DFT results

Calculations on polar orthorhombic (Pca2_1) ZrO2, La on 12.5% of cation sites, Ge on 6.25% of cation sites, compensating O vacancies on 3.12% of O sites (zero external stress, random alloy modelled by one Zr26La4Ge2O62 SQS) with DFT-PBEsol (remark: not checked against measurements; the polar phase is strongly distorted; a more distorted form of the stress-free polar phase is lower) yield an average high-frequency dielectric constant ε∞ of 5.30. With r2SCAN+rVV10, we obtain for tetragonal (P42/nmc) Hf0.5Zr0.5O2 with uncompensated vacancies on 1.56% of the O sites (clamped to the polar phase's (111) plane at -2% biaxial strain, in its own lowest orientation, one quasi-random Hf16Zr16O63 cell) (remark: not checked against measurements; the tetragonal cell is distorted, and is tetragonal only on average) an average high-frequency dielectric constant ε∞ of 4.98.